G0W0 from r²SCAN + r²SCAN relaxation energies predicts that a Si interstitial in hexagonal GeO$_{2}$ (remark: a lower state may be missing; an unsure finite-size correction; the host's gap may be too narrow; the carriers probably lie mostly on the host's atoms; the guest may have taken a host atom's site; not converged with the cell's size; not checked against measurements) has a transition level above valence band (+4/+3) of 1.54 eV.

HISS gives a pair made of a H interstitial and C on the Si site in low quartz (SiO$_{2}$) (total magnetic moment 0 μB for q = +1 and 1 μB for q = 0, metastable configuration at q = 0) (remark: one charge is never the lowest (negative U); this method missed its lab check) a transition level above valence band (+1/0) of 5.82 eV and a transition level below conduction band (+1/0) of 3.16 eV.

r2SCAN predicts that an extra Tl atom in fluorosilicate glass (SiOF) with 7% F (mean over cells' lowest sites) (remark: not checked against measurements; the glass is a bond-switching model; a charge between them is left out, as it didn't stay on the guest; inside a band) has a transition level above valence band (+3/+1) of -1.74 eV.

HSE06 gives Sn on the Si site in alpha-Si$_{3}$N$_{4}$ (Wyckoff position 6c, coordinated by 4 N at an average distance of 1.74 Å) (remark: a charge may not be stable; the carriers may be the host's own; the host's gap may be too narrow) a transition level above valence band (-2/-4) of 6.00 eV and a transition level below conduction band (-2/-4) of 0.13 eV.

r²SCAN+rVV10 gives iron atom replacing platinum in a free-standing 1T-PtS$_{2}$ monolayer (remark: such values missed their lab check) a transition level above valence band (+1/0) of 0.02 eV, a transition level below conduction band (+1/0) of 2.04 eV, a transition level relative to the vacuum level (+1/0) of -6.66 eV, a transition level above valence band (0/-1) of 1.52 eV, a transition level below conduction band (0/-1) of 0.55 eV and a transition level relative to the vacuum level (0/-1) of -5.16 eV.

HISS gives a pair made of a H interstitial and N on the O site in bixbyite In$_{2}$O$_{3}$ (total magnetic moment 1 μB for q = +3 and 0 μB for q = +2, metastable configuration at q = +2) (remark: it has rearranged away from the named sites; one charge is never the lowest (negative U); the pair isn't bound at some charges; this method missed its lab check) a transition level above valence band (+3/+2) of 1.90 eV and a transition level below conduction band (+3/+2) of 1.64 eV.

HSE06 predicts that a pair made of Cd on the Ga site and B on the Ga site in wurtzite GaN (P6$_{3}$mc, hexagonal) (most stable geometry for each charge state) (remark: not checked against measurements) has a transition level above valence band (0/-1) of 0.64 eV, a pressure coefficient of the transition level's height above the valence band (0/-1) of -4 meV/GPa and a pressure coefficient of the transition level's depth below the conduction band (0/-1) of 42 meV/GPa.

r²SCAN+rVV10 gives single N adatom on a freestanding 1T-SnSe$_{2}$ monolayer (remark: the same atoms are lower as another defect; such values missed their lab check) a transition level above valence band (+2/+1) of -0.43 eV, a transition level below conduction band (+2/+1) of 1.53 eV, a transition level relative to the vacuum level (+2/+1) of -6.76 eV, a transition level above valence band (+1/0) of 0.16 eV, a transition level below conduction band (+1/0) of 0.94 eV and a transition level relative to the vacuum level (+1/0) of -6.17 eV.

r²SCAN+rVV10 predicts that antimony atom replacing selenium in a free-standing 1T-ZrSe$_{2}$ monolayer (remark: such values missed their lab check) has a transition level above valence band (0/-1) of 0.45 eV, a transition level below conduction band (0/-1) of 0.39 eV and a transition level relative to the vacuum level (0/-1) of -5.54 eV.

DD-RSH-CAM gives C on the Hf site in zircon-type HfSiO$_{4}$ a transition level above valence band (-2/-3) of 6.79 eV and a transition level below conduction band (-2/-3) of 2.10 eV.

DD-r²SCAN gives Y on Al's site next to a vacancy of O in α-Al2O3 (R-3c) (in its lowest form at each charge) (remark: not checked against measurements) a transition level above valence band (+1/0) of 5.52 eV, a pressure coefficient of the transition level's height above the valence band (+1/0) of 0 meV/GPa and a pressure coefficient of the transition level's depth below the conduction band (+1/0) of 51 meV/GPa.

HISS gives a pair made of Si on the Hf site and C on the O site in baddeleyite-type HfO$_{2}$ (O site type: 4 × Hf at mean 2.20 Å, spin polarization 1 μB at q = -1 and 0 μB at q = -2) (remark: one charge is never the lowest (negative U); this method missed its lab check) a transition level above valence band (-1/-2) of 4.09 eV and a transition level below conduction band (-1/-2) of 2.48 eV.